hafnium vanadium phosphide (HfVP) in Pnma, orthorhombic by r2SCAN meta-GGA => interband ε2 at 0.5 eV 72, interband ε2 at 0.75 eV 48, interband ε2 at 1 eV 37, interband ε2 at 1.25 eV 31, interband ε2 at 1.5 eV 25, interband ε2 at 2 eV 20
intermetallic CaSc5In6 in Immm, orthorhombic by r2SCAN meta-GGA => interband ε2 at 3 eV 14, interband ε2 at 5 eV 8.7
intermetallic BaRhSn in P21/c, monoclinic by r2SCAN meta-GGA => interband ε2 at 0.5 eV 46, interband ε2 at 0.75 eV 31, interband ε2 at 1 eV 19, interband ε2 at 1.25 eV 16, interband ε2 at 1.5 eV 18, interband ε2 at 2 eV 12
BaCuP in Cmcm by r2SCAN+rVV10 => interband ε2 at 0.5 eV 6.2, interband ε2 at 0.75 eV 5.5, interband ε2 at 1 eV 4.8, interband ε2 at 1.25 eV 4.3, interband ε2 at 1.5 eV 7.2, interband ε2 at 2 eV 7.3
barium gold arsenide (BaAuAs2) in Cmcm, orthorhombic by r2SCAN+rVV10 => interband ε2 at 3 eV 9.3, interband ε2 at 5 eV 7.8
intermetallic Sc3HfIr12 in P4/mmm, tetragonal by r2SCAN meta-GGA => interband ε2 at 0.5 eV 54, interband ε2 at 0.75 eV 49, interband ε2 at 1 eV 65, interband ε2 at 1.25 eV 55, interband ε2 at 1.5 eV 29, interband ε2 at 2 eV 27
niobium telluride (Nb2Te) in P4/nmm, tetragonal by r2SCAN+rVV10 => interband ε2 at 3 eV 16, interband ε2 at 5 eV 12
Mg2RhGa8 in P4/mmm by r2SCAN meta-GGA => interband ε2 at 3 eV 13, interband ε2 at 5 eV 4.0
SrMgSn2 in Pnma by r2SCAN meta-GGA => interband ε2 at 3 eV 18, interband ε2 at 5 eV 4.6
Ti3MoN4 in Pm-3m by r2SCAN meta-GGA => interband ε2 at 3 eV 3.8, interband ε2 at 5 eV 6.2
intermetallic Sr2MgAu2 in Immm, orthorhombic by r2SCAN meta-GGA => interband ε2 at 0.5 eV 53, interband ε2 at 0.75 eV 48, interband ε2 at 1 eV 38, interband ε2 at 1.25 eV 24, interband ε2 at 1.5 eV 14, interband ε2 at 2 eV 6.4
intermetallic Ca2MgIn6 in P6/mmm, hexagonal by r2SCAN meta-GGA => interband ε2 at 3 eV 9.2, interband ε2 at 5 eV 3.4
V4SnGeC2 in P-6m2, hexagonal by r2SCAN meta-GGA => interband ε2 at 3 eV 14, interband ε2 at 5 eV 15
iron arsenide (Fe2As) in P4/nmm, tetragonal by r2SCAN meta-GGA => interband ε2 at 0.5 eV 47, interband ε2 at 0.75 eV 38, interband ε2 at 1 eV 32, interband ε2 at 1.25 eV 30, interband ε2 at 1.5 eV 24, interband ε2 at 2 eV 17
tantalum iron boride (Ta2FeB2) in Cmmm, orthorhombic by r2SCAN meta-GGA => interband ε2 at 3 eV 16, interband ε2 at 5 eV 12
iron germanide (Fe3Ge2) in P-6m2, hexagonal by r2SCAN meta-GGA => interband ε2 at 3 eV 12, interband ε2 at 5 eV 11